DFT results

1. CoNi$_3$B$_2$ in C2, no. 5, -3.6% biaxial strain in the (100) plane: PBE net spin moment 0.00 μ_B/atom
2. gamma-Co$_2$SiO$_4$, +2.4% biaxial strain in the (110) plane, other dimensions held: PBEsol net spin moment 0.86 μ_B/atom